Task: estimate the SCAN+rVV10 result for SiO2 (space group I4_1/amd) (started as anatase).
Answer: energy relative to the I41/amd phase 114.7 meV atom⁻¹

Task: estimate the LDA (VWN) result for AuAg (space group Pm-3m) (remark: doubtful: it includes the strain energy of another functional's geometry).
Answer: energy relative to the I41/amd phase 58.05 meV atom⁻¹